First-principles data

Crystal; Space group; Theory; Result
La₂Au₄Ga₃Sb; P4̄m2; r²SCAN; "interband part of Im ε(ω) at a photon energy of 0.5 eV 80; interband part of Im ε(ω) at a photon energy of 0.75 eV 36; interband part of Im ε(ω) at a photon energy of 1 eV 27; interband part of Im ε(ω) at a photon energy of 1.25 eV 20; interband part of Im ε(ω) at a photon energy of 1.5 eV 18; interband part of Im ε(ω) at a photon energy of 2 eV 18"
Nb5Bi4; I4/m; r²SCAN; "interband part of Im ε(ω) at a photon energy of 0.5 eV 43; interband part of Im ε(ω) at a photon energy of 0.75 eV 40; interband part of Im ε(ω) at a photon energy of 1 eV 40; interband part of Im ε(ω) at a photon energy of 1.25 eV 34; interband part of Im ε(ω) at a photon energy of 1.5 eV 27; interband part of Im ε(ω) at a photon energy of 2 eV 21"
CuZnSe₂; R3m; r²SCAN; "interband part of Im ε(ω) at a photon energy of 0.5 eV 26; interband part of Im ε(ω) at a photon energy of 0.75 eV 17; interband part of Im ε(ω) at a photon energy of 1 eV 11; interband part of Im ε(ω) at a photon energy of 1.25 eV 4.4; interband part of Im ε(ω) at a photon energy of 1.5 eV 1.5; interband part of Im ε(ω) at a photon energy of 2 eV 0.63"
LaPdCu₂; Cmcm; r²SCAN; "interband part of Im ε(ω) at a photon energy of 0.5 eV 62; interband part of Im ε(ω) at a photon energy of 0.75 eV 40; interband part of Im ε(ω) at a photon energy of 1 eV 31; interband part of Im ε(ω) at a photon energy of 1.25 eV 33; interband part of Im ε(ω) at a photon energy of 1.5 eV 22; interband part of Im ε(ω) at a photon energy of 2 eV 16"
ZrTaNi6; P-6m2; r²SCAN; "interband part of Im ε(ω) at a photon energy of 0.5 eV 18; interband part of Im ε(ω) at a photon energy of 0.75 eV 25; interband part of Im ε(ω) at a photon energy of 1 eV 21; interband part of Im ε(ω) at a photon energy of 1.25 eV 35; interband part of Im ε(ω) at a photon energy of 1.5 eV 42; interband part of Im ε(ω) at a photon energy of 2 eV 33"
FeNi₃; R3̄m; r²SCAN; "interband part of Im ε(ω) at a photon energy of 3 eV 13; interband part of Im ε(ω) at a photon energy of 5 eV 5.1"
SrRuGa₂; R3̄m; r²SCAN; "interband part of Im ε(ω) at a photon energy of 0.5 eV 30; interband part of Im ε(ω) at a photon energy of 0.75 eV 36; interband part of Im ε(ω) at a photon energy of 1 eV 32; interband part of Im ε(ω) at a photon energy of 1.25 eV 29; interband part of Im ε(ω) at a photon energy of 1.5 eV 27; interband part of Im ε(ω) at a photon energy of 2 eV 12"
ErRhSi; Pnma; r²SCAN; "interband part of Im ε(ω) at a photon energy of 3 eV 12; interband part of Im ε(ω) at a photon energy of 5 eV 7.7"